Calculations on Cs6AgAuSe2 (P-6m2) with TM yield a formation energy of -0.43 eV per atom.
Calculations on MnNi$_{5}$ (Cmmm) with PBEsol yield a volume of 10.7 Å³ per atom.
With HSE06+D3(BJ), we obtain for InSb$_{3}$S$_{2}$Se$_{2}$Te$_{2}$ (Cm) (on the lattice of BiSb3S2Se2Te2) a calculated smallest direct gap of 0.662 eV.
With SOGGA11, we obtain for Hg$_{3}$BeS$_{4}$ (Amm2) a volume of 24.7 Å³ per atom.
Calculations on Mn$_{2}$NiIn$_{3}$ (P4/mmm) with PBEsol+SOC yield a density of states within about 0.2 eV of the Fermi level of 0.674 states/eV per atom, a largest spin moment on one atom of 3.312 μB and a largest orbital moment on one atom, in size of 0.021 μB.
With GLLB-SC, we obtain for CaPb$_{2}$Te$_{3}$ (Immm) (on the lattice of CaSn2Te3) an electron effective mass of 0.18 electron masses.
With HSE03+SOC, we obtain for Nb$_{2}$NiPt (Pmm2) (at 2 GPa) a density of states within about 0.2 eV of the Fermi level of 0.797 states/eV per atom and a mean Fermi velocity of 3.731 10⁵ m/s.
With SevenNet-0 (machine-learned potential), we obtain for TaPd (R$\bar{3}$m) a volume of 16.7 Å³ per atom.
With PBEsol, we obtain for CdZrF6 (P-31c) (-1.5% biaxial strain in the (0001) plane) a volume of 16.0 Å³ per atom.
With RS-DDH, we obtain for PbSnS$_{2}$ (Amm2) a calculated band gap of 0.90 eV. As measured, PbSnS2 (Pnma) has an optical gap of 1.05 eV.
Calculations on HfTiS$_{4}$ (P$\bar{3}$m1) with TASK yield a calculated band gap of 0.66 eV.
Calculations on Cd$_{2}$Bi$_{2}$O$_{7}$ (C2/m) with r2SCAN yield an onset of strong absorption (10 per μm) of 1.658 eV, a reflectance at 589 nm of 24.02 %, a refractive index at 589 nm of 2.557, an extinction coefficient at 589 nm of 0.900, a refractive index at 193 nm of 1.866 and an extinction coefficient at 193 nm of 0.806.
Calculations on FePt3 (R-3m) with r²SCAN+rVV10 yield a magnetic moment of 1.01 μB per atom. Experimentally, FePt3 (disordered, Fm-3m) has a saturation moment per atom of 1 μB (disordered by plastic deformation, 24.9 at.% Fe).
Calculations on Ni$_{4}$In$_{3}$Sn$_{3}$ (P3m1) with LDA (remark: doubtful: it includes the strain energy of another functional's geometry) yield a formation energy of -0.20 eV per atom.
With r2SCAN, we obtain for Ca$_{3}$LaSe$_{4}$ (Cmmm) a lattice constant a of 8.483 Å, a lattice constant b of 11.97 Å, a lattice constant c of 4.215 Å, a density of 4.461 g/cm³ and a mean distance to the nearest neighbour of 2.972 Å.
With MACE-MPA-0 (machine-learned potential), we obtain for TaW5Re (Fmm2) a lowest optical phonon at the zone centre (negative if imaginary) of 52.16 cm⁻¹.
With HSE06, we obtain for SnMn$_{2}$SeS$_{2}$ (C2/m) (on the lattice of SnPt2SeS2) a magnetic moment of 1.50 μB per atom.
Calculations on GeF$_{4}$ (C2/c) (+1% biaxial strain in the (010) plane) with DD-r²SCANH yield a calculated smallest direct gap of 13.19 eV.
Calculations on Nb$_{8}$Fe (Fmmm) with r²SCAN+rVV10 yield a calculated band gap of 0.00 eV.
Calculations on FeGa4 (P4/mmm) with PBEsol yield a calculated band gap of 0.00 eV.
With HISS+SOC, we obtain for Sc2AuAl (P4/mmm) a density of states within about 0.2 eV of the Fermi level of 0.420 states/eV per atom and a mean Fermi velocity of 5.637 10⁵ m/s.
Calculations on MoPd$_{3}$ (R$\bar{3}$m) with MACE-MPA-0 (machine-learned potential) yield a shear modulus (Hill average) of 64.33 GPa, a Young's modulus (Hill average) of 172.4 GPa, an elastic constant C11 of 283.6 GPa, an elastic constant C12 of 150.2 GPa, an elastic constant C13 of 103.7 GPa and an elastic constant C33 of 337.7 GPa.
Calculations on Sc$_{2}$CI$_{2}$ (P$\bar{3}$m1) with SCAN+rVV10 yield a formation energy of -1.23 eV per atom.
Calculations on Fe$_{5}$RhPt$_{2}$ (I4/mmm) (+2% biaxial strain in the (001) plane) with PBEsol yield a volume of 12.9 Å³ per atom.
Calculations on Ca2CoO3 (Immm) (on the lattice of Ca2MnO3) with PBEsol yield a calculated band gap of 0.00 eV.
Calculations on Ti$_{4}$FePd$_{3}$ (P4/mmm) with EAM (force field) (remark: without LO-TO splitting) yield a highest zone-center phonon of 268 cm⁻¹.
Calculations on BaMg2Si2O7 (C2/c) with DD-r²SCANH yield a calculated smallest direct gap of 8.713 eV.
Calculations on RePd$_{5}$ (Cmmm) (+1.2% biaxial strain in the (001) plane) with r2SCAN yield a volume of 14.9 Å³ per atom.
Calculations on VTe (Cmcm) (-1.2% uniaxial strain along [100]) with SevenNet-0 (machine-learned potential) (remark: doubtful: it relaxed to a cell whose proportions differ from the given one's by over 8%) yield an energy relative to the unstrained cell of 0.592 meV/atom and a uniaxial stress, positive in tension of -0.690 GPa.
Calculations on Cu2ZnVS4 (I-4) with PBEsol yield a volume of 17.9 Å³ per atom.
Calculations on L12 Pt$_{3}$Ag (+0.75% uniaxial strain along [111]) with PBEsol yield a mean Fermi velocity of 4.288 10⁵ m/s, an energy relative to the unstrained cell of 0.643 meV/atom and a uniaxial stress, positive in tension of 1.822 GPa.
Calculations on HfTiCoIn (P4mm) with r2SCAN yield a density of states within about 0.2 eV of the Fermi level of 0.824 states/eV per atom, a mean Fermi velocity of 2.576 10⁵ m/s, a spin polarisation near the Fermi level of 8.93 % and a largest spin moment on one atom of 1.266 μB.